Computed values

Ir_2/α-cristobalite SiO2(101) with 4.9 single Si–OH groups per nm², most stable configuration found, no reaction with the surface / PBEsol (remark: the same calculation in r2SCAN+rVV10 missed its lab check; rests on an intact structure that is metastable against reacting with the surface; a cluster changed between flat and heaped in this method; the flat form isn't level) / ΔE per atom relative to bulk metal 4.98 eV / Eb = (E_slab + n E_atom − E_cluster/slab)/n 3.39 eV
bond scission of adsorbed SiCl3 that gives SiCl2* and Cl* on nickel (111) / RPBE//rev-vdW-DF2 / intrinsic activation energy of the surface step, from the adsorbed reactant 0.06 eV
gas-phase silylation Ru(EtCp)(dmpd) + SiH4 → Ru(SiH3)(dmpd) + EtCpH, EtCpH: 1-ethylcyclopentadiene, dmpd: 2,4-dimethylpentadienyl / PBE0-D3(BJ)//ωB97X-D3(BJ) (remark: not checked against measurements; the saddle lies below the separated products; part of the path wasn't followed, so the barrier may be higher) / activation enthalpy at 298 K relative to the separated reactants on the singlet surface 119.5 kJ mol⁻¹
decomposition of adsorbed CH3CH to adsorbed CH3 and adsorbed CH on the Co(0001) surface / r2SCAN+rVV10//rev-vdW-DF2 (remark: the same calculation in rev-vdW-DF2 missed its lab check) / intrinsic activation energy of the surface step, from the adsorbed reactant 1.09 eV
amorphous Al2O3 surface with an OH density of 7.2 nm⁻², reaction [C2H5O]* + Hf(NMe2)4 → NMe2* + [C2H5O]Hf(NMe2)3 (Hf(NMe2)4 = tetrakis(dimethylamido)hafnium) at a full inhibitor layer of ethanol (bound by EtOH + OH* → C2H5O* + H2O; 5.4 per nm²), lateral cell area: 1.11 nm² / ωB97M-V//r2SCAN+rVV10 (remark: not checked against measurements; from a constrained structure, not a true saddle; one patch of a glass that a learned potential made; the products lie above the transition state; the slab has a lower form) / saddle-point energy relative to the isolated reactants 0.03 eV
reaction (Cp)* → CHCHCHCHCH* on Si-terminated NbSi2(10-12) / RPBE//rev-vdW-DF2 / intrinsic activation energy of the surface step, from the adsorbed reactant 1.54 eV
amorphous In-Ga oxide (In:Ga = 1:1), O atom (bonded to 3 In and 1 Ga; 3.60 Å from the defect) at an O vacancy holding two H (charge +2; as one H on metal and a hydroxyl; the missing O was bonded to 1 In and 2 Ga; nearest metals In at 2.0 Å, Ga at 2.2 Å, Ga at 2.2 Å, Ga at 3.2 Å and In at 3.3 Å) / r2SCAN (remark: such values missed their lab check; a learned potential made the glass; the structure isn't a minimum in HSE06) / C_Q (e²qQ/h) of ¹⁷O 2.80 MHz / asymmetry parameter of the nuclear quadrupole interaction 0.78
H-terminated Si(100)-(2×1) (one H per dimer atom), ordered monolayer of the alkene C20H40 (Si-H* + R-CH=CH2 → Si-CH2CH2R*, R = octadecyl), Γ = 3.38 molecules nm⁻², 2/cell / r2SCAN+rVV10 on rev-vdW-DF2 geometries (remark: not checked against measurements) / reaction energy per molecule relative to the uncoated surface and gas-phase molecules (negative = favorable) -3.00 eV
amorphous HfO2 surface with an OH density of 6.7 nm⁻², reaction [C4H10O3P]H* + Hf(OtBu)4 → [C4H10O3P]Hf(OtBu)3* + tBuOH (Hf(OtBu)4 = tetrakis(tert-butoxo)hafnium) at a full inhibitor layer of butylphosphonic acid (bound by BuPO3H2 + OH* → PC4H10O3* + H2O; 3.3 per nm²), lateral cell area: 1.19 nm² / ωB97M-V//r2SCAN+rVV10 (remark: not checked against measurements; one patch of a glass that a learned potential made) / saddle-point energy relative to the isolated reactants 0.01 eV / E(adsorbed products) − E(separated reactants) -0.41 eV / reaction energy from the separated reactants to the separated products 0.22 eV
CCHCHCCHC on the (111) surface of rhodium / rev-vdW-DF2 (remark: this method missed its lab check) / formation energy ΔEf with respect to gaseous CH4 and H2 6.13 eV
reaction MoBr2(CO)(g) + e⁻ → MoBr(CO)(g) + Br⁻(g) / ωB97M-V//ωB97X-D3(BJ) (remark: not checked against measurements) / thermodynamic threshold energy at 0 K -0.28 eV
amorphous In-Ga-Zn oxide (In:Ga:Zn = 2:2:1), O atom (bonded to 4 In at 2.12 to 2.26 Å), defect-free, quenched sample 2 / LAK on r2SCAN geometries (remark: such values missed their lab check; a learned potential made the glass) / C_Q (e²qQ/h) of ¹⁷O -2.83 MHz
one Pd atom on free-standing pristine graphene, at 2% biaxial tension, at the transition state for passing through / r2SCAN+rVV10 / absolute out-of-plane displacement from the sheet mid-plane 0.48 Å / Pd Bader charge 0.48 e / Hirshfeld magnetic moment of Pd 0.05 Bohr magnetons / net spin moment 0 Bohr magnetons / nearest-neighbour Pd–C distance 1.93 Å / deformation energy of the sheet 13.14 eV
zb-AlN:Mg,Ta with Mg on 8.33% and Ta on 4.17% of cation sites, zero stress, one Al42Mg4Ta2N48 special quasirandom structure (SQS) / r2SCAN (remark: not checked against measurements) / lattice parameter a 4.418 Å
amorphous In-Ga-Zn-O (In:Ga:Zn = 4:1:1), O atom (bonded to 3 In and 1 Zn; 3.87 Å from the defect) at an O vacancy holding one H (charge +1; as H on metal; the missing O was bonded to 1 In and 2 Ga; nearest metals Ga at 1.8 Å, In at 2.3 Å, Ga at 2.7 Å, In at 3.6 Å and In at 3.6 Å) / r2SCAN (remark: such values missed their lab check; a learned potential made the glass) / C_Q (e²qQ/h) of ¹⁷O -2.39 MHz / asymmetry parameter of the nuclear quadrupole interaction 0.80
hexagonal MoP (molybdenum monophosphide) (No. 187), freestanding 0.56 nm (10-10) film, 4 atomic layers thick, different top and bottom surfaces, topmost layer P, current flow along [0001] at 300 K, from projections on atom-centered spheres / r2SCAN / G_layer/G_total (ballistic, layer 1 from the top, P) 9.6 % / G_layer/G_total (ballistic, layer 2 from the top, Mo) 23.5 % / G_layer/G_total (ballistic, layer 3 from the top, P) 3.4 % / G_layer/G_total (ballistic, layer 4 from the top, Mo) 63.5 %
clean Ru(0001), tetrakis(dimethylamido)hafnium adsorbed on a full inhibitor layer of 3-hexyne (bound by hexyne → C6H9* + ½ H2; 3.2 per nm²), lateral cell area: 1.57 nm² / transition-state theory on r2SCAN+rVV10 (remark: not checked against measurements; with estimated vibrations) / Arrhenius E_des for intact molecular desorption at 250 °C 0.77 eV / log₁₀ of the Arrhenius prefactor for desorption of the intact molecule, in s⁻¹, at 250 °C 19.1 / log10 k_des (k_des in s⁻¹) for desorption of the intact molecule at 150 °C 9.9 / log10 k_des (k_des in s⁻¹) for desorption of the intact molecule at 250 °C 11.7 / log10 k_des (k_des in s⁻¹) for desorption of the intact molecule at 350 °C 12.9
HF adsorbate on a bare β-Si3N4(10-10) slab, coverage 0.76 per nm², reacted: split into F (on Si) and H (on N), 1 F-H bond opened / rev-vdW-DF2//r2SCAN+rVV10 (remark: not checked against measurements; other products may be lower) / reactive adsorption energy from the gas (negative if exothermic) -4.45 eV
TaC (Fm-3m), dissolved Co, rich limits set by the pure elements or spontaneous vacancies, ignoring other compounds / RPBE on r2SCAN geometries (remark: not checked against measurements) / equilibrium interstitial diffusion activation energy Q in the Ta-rich limit, measured from its lowest-energy site 4.60 eV / equilibrium interstitial diffusion activation energy Q in the C-rich limit, measured from its lowest-energy site 5.02 eV
amorphous InGaZnO4 (quenching rate = 3 K/ps) with one O atom replaced by F, charge +1, as a fluoride ion, with F bonded to Zn at 2.13 Å, In at 2.15 Å, In at 2.29 Å, Zn at 2.38 Å / r2SCAN (remark: a learned potential made the glass) / largest harmonic vibrational wavenumber with only the defect atoms free to move 409 cm⁻¹ / Bader charge on that F atom -0.79 e
Pd_6/ML-WSe2 (ML = monolayer), most stable isomer not lying flat on the surface / r2SCAN+rVV10 / shortest Pd-Pd bond length in the cluster 2.51 Å / nearest-neighbour distance to surface Se 2.38 Å / net Bader charge of the cluster -0.04 e / Hirshfeld-partitioned net spin moment on the supported cluster 1.7 Bohr magnetons / metal–support adhesion energy of the whole cluster, with the free cluster held in its adsorbed shape (positive if bound) 3.95 eV
metal-insulator-metal stack (amorphous HfO2, TiN(001) electrodes), added O atom (bonded to 1 Ti at 1.89 Å and 2 Hf at 2.00 to 2.05 Å; 1.7 Å into the amorphous HfO2 from the electrode's outer plane) at interstitial O (1.7 Å into the amorphous HfO2 from the electrode's outer plane) in a stack / LAK ΔSCF on r2SCAN geometries (remark: atoms' shifts narrowly missed their lab check; one small model of the interface; the stack has a lower, rebuilt form; includes a wider rearrangement of the stack; atoms move off their sites; the oxide's binding energies are probably too high) / O 1s XPS peak position in binding energy (EF = 0, calibrated to one measured peak) 530.47 eV
amorphous In-Ga-Zn-O (In:Ga:Zn = 5:1:3), O atom (bonded to 2 In and 2 Zn; 3.20 Å from the defect) at an O vacancy holding two H (charge 0; as two H on metals; the missing O was bonded to 3 In and 1 Zn; nearest metals In at 2.0 Å, In at 2.5 Å, Zn at 2.5 Å, In at 2.7 Å and In at 2.8 Å) / r2SCAN (remark: such values missed their lab check; a learned potential made the glass; includes a lasting rearrangement of the glass) / C_Q (e²qQ/h) of ¹⁷O 2.44 MHz / asymmetry parameter of the nuclear quadrupole interaction 0.33
cristobalite-like germanium(IV) selenide (No. 122), interstitial sodium / DD-RSH-CAM (remark: this charge state isn't settled) / nearest-neighbour Na–Se distance, charge state +1 2.72 Å / nearest-neighbour Na–Se distance, charge state -1 2.70 Å / nearest-neighbour Na–Se distance, charge state -3 2.68 Å